Calculated properties

When an O atom (bonded to 1 Ga and 3 Zn; 2.64 Å from the defect) at interstitial H (charge -1; as H on metal; nearest metals Zn at 1.7 Å, Zn at 1.7 Å, Ga at 2.2 Å, In at 2.8 Å and In at 3.0 Å) in am-InGaZnO4 is calculated with HSE06 on r2SCAN geometries (remark: such values missed their lab check; a learned potential made the glass; usually not the lowest form at this charge), the electric quadrupole coupling constant C_Q of the O-17 nucleus is 2.37 MHz.
When the gas-phase dissociation IrI(CO)3 → IrI(CO)2 + CO is calculated with ωB97M-V//ωB97X-D3(BJ) (remark: not checked against measurements), the bond dissociation energy (BDE) at 0 K is 1.61 eV.
We ran r2SCAN on YPt2In in P63/mmc (r2SCAN structure) and found that its ρλ along the a axis at constant λ is 12.1 ×10⁻¹⁶ Ω m², its product of bulk resistivity and electron mean free path for current along c, with constant mean free path is 17.0 ×10⁻¹⁶ Ω m² and its ρ×λ figure of merit (constant mean free path, from the isotropic average of the conductivity tensor) is 13.4 ×10⁻¹⁶ Ω m².
When the CH3CH* + O* → CH2CH* + OH* step on the (321) surface of Mo is calculated with RPBE//rev-vdW-DF2, the transition-state energy relative to the separately adsorbed reactants is 1.15 eV.
We ran r2SCAN ΔSCF on r2SCAN+rVV10 geometries on a C atom (bonded to 3 H and Si, and to Ti of the surface; one of 2 alike) of intact adsorbed SiMe3(NHSiMe3) on clean C54-TiSi2(001) (adsorption density 0.64 nm⁻²) (remark: its lab check passed, but had no case like this; the thin slab distorts; the surface is metastable, as it has a lower form; a bond of the surface opens) and found that its C 1s core-level binding energy relative to EF (calibrated against one experimental peak) is 284.67 eV.
When Co adatom on free-standing phosphorene is calculated with rev-vdW-DF2 (remark: the same atoms are lower as another defect; not checked against measurements), the formation energy of the neutral defect relative to hcp Co is 1.48 eV.
We ran PBEsol on the band of the rock of CH3 bonded to C (mixed with the C-C stretch of CH3 bonded to C; the higher in wavenumber of 2 such; one mode per cell) at the reacting site after the step Si-H* + Hf(NEtMe)4 → Si-NEtMe* + HfH(NEtMe)3 on H-passivated Si(100)-2×1 surface made up of H–Si–Si–H dimers (supercell cross-section 1.2 nm²) (remark: not checked against measurements; the product may have lower forms; rough, from few k-points) and found that its IIR per cell (in-plane, x + y) is 1.1 km/mol.
We ran ωB97X-D3(BJ) on gaseous SiMe3(OH)⁺ (doublet, cation of: hydroxytrimethylsilane) and found that its Hirshfeld charge on Si is 0.58 e, its least positive q_Hirshfeld on one Me ligand is 0.06 e, its max. Hirshfeld charge on one Me ligand is 0.32 e, its Hirshfeld charge on the hydroxyl group is -0.04 e, its Hirshfeld atomic spin population of silicon is 0.15 and its lowest integrated Hirshfeld spin density on a single CH3 ligand is 0.05.
We ran HSE06 on orthorhombic Pca2_1 ZrO2 with Y and Si on 6.25% and 3.12% of the cation sites and compensating V_O on 1.56% of the O sites (unstressed, one Zr29Y2SiO63 special quasi-random structure, single-domain, long axis labelled 1, positive 3 along the polarization relative to the fluorite parent phase) (remark: not checked against measurements; functionals disagree widely) and found that its 33 component of the piezoelectric stress tensor e is -0.60 C/m2.
When C migration by the vacancy mechanism in rock-salt TiN in Fm-3m (path: the lowest for long-range travel, on N's site, paired with a vacancy of N) is calculated with PBEsol (remark: a rival form or path lies close; not checked against measurements), the activation energy for migration under hydrostatic strain, volume change -1.5% is 4.499 eV, the activation energy for migration under hydrostatic strain, volume change +1.5% is 4.271 eV, the Em at -2% biaxial (001) in-plane strain, most favourable orientation is 4.323 eV, the Em at +2% biaxial (001) in-plane strain, most favourable orientation is 3.717 eV, the minimum hopping barrier among orientations at ε = -1% under uniaxial stress σ ∥ [100] is 4.237 eV and the minimum hopping barrier among orientations at ε = +1% under uniaxial stress σ ∥ [100] is 4.237 eV.
We ran r2SCAN + transition-state theory with r2SCAN vibrations on rhodium silicide in Pnma, No. 62 (Si-rich by 0.2 at.%) (remark: this method missed its lab check on diffusion in compounds; a lower path may exist) and found that its local Arrhenius slope at 300 °C, as an activation energy, of the net-transport (not tracer) diffusivity of Rh in the a direction is 3.03 eV, its base-10 logarithm of the net-transport diffusion coefficient of rhodium along [100], as distinct from its tracer value, in cm²/s at 100 °C is -44.7, its base-10 logarithm of the net-transport diffusion coefficient of rhodium along [100], as distinct from its tracer value, in cm²/s at 300 °C is -30.8, its base-10 logarithm of the net-transport diffusion coefficient of rhodium along [100], as distinct from its tracer value, in cm²/s at 400 °C is -26.7, its pre-exponential factor of the net-transport (not tracer) diffusion coefficient of Rh along a is 7e-05 cm²/s and its activation volume for net-transport (non-tracer) diffusion of Rh along the a axis is 1.15 atomic volumes.
We ran PBE0-D3(BJ) on the gas-phase reaction AlCl2(OSiH3) → AlCl(OSiH3) + Cl (remark: not checked against measurements) and found that its bond dissociation energy at 298 K (as an enthalpy) is 474.7 kJ mol⁻¹ and its molar reaction entropy Δ_rS_m at 298 K and 1 bar is 145 J/(mol K).
We ran HSE06 on r2SCAN+rVV10 geometries on a proton bound to O at the 180° domain wall on (100) in polar orthorhombic (Pca21) HfO2 (with the tetragonal pattern kept and the polar layers in register, charge +1, defect at (0.25, 0.25, 0.25) of the non-polar parent's cell, 4-fold O site, one defect per 51 Å² of wall, wall moving with oxygen staying in its cation tetrahedron) (remark: not checked against measurements; depends on the cell's width) and found that its domain-wall motion barrier without the defect, for the same wall area is 0.337 eV.
When Mo in place of one W atom 3.1 Å below the W(100) surface is calculated with rev-vdW-DF2 (remark: this method missed its lab check on pure metals), the formation energy of substitutional Mo on the W site (referenced to the elemental solids) is -0.02 eV and the E_seg (vs. equivalent site 4.6 Å deep, negative when this site is preferred) is 0.02 eV.
We ran r2SCAN+rVV10//rev-vdW-DF2 on H loss from cyclo[C(CHCH2)CHCHCHCH]* to the surface, giving cyclo[C(CHCH)CHCHCHCH]* + H*, on Ru(0001) (remark: not checked against measurements) and found that its ΔEr (each adsorbed species calculated separately) is -0.22 eV.
We ran LAK on CaPdIn4 in Cmcm (r2SCAN structure, axes a < c < b) and found that its ρλ along the a axis at constant λ is 12.8 ×10⁻¹⁶ Ω m², its ρ₀λ product along b (constant mean free path approximation) is 21.4 ×10⁻¹⁶ Ω m², its product of bulk resistivity and electron mean free path for current along c, with constant mean free path is 16.9 ×10⁻¹⁶ Ω m² and its ρ×λ figure of merit (constant mean free path, from the isotropic average of the conductivity tensor) is 16.3 ×10⁻¹⁶ Ω m².